Simulation summary

Q: What does r2SCAN+rVV10 give for a surface Si atom (bonded to Si and 2 Ge, and to Ru of the adsorbate; 0.4 Å below the adsorbate-free surface's top heavy atom) beside intact adsorbed Ru(EtCp)2 on bare Si0.5Ge0.5(100), with buckled dimers (p(2×2)) (coverage 0.82 per nm²) (remark: one random arrangement of the alloy; partly dissociated, with a bond stretched by over 18%)?
A: The r(Si-Si) is 2.39 Å, the shortest Si–Ge bond is 2.46 Å, the d_max(Si–Ge) is 2.51 Å and the bond length between surface Si and adsorbate Ru is 2.45 Å.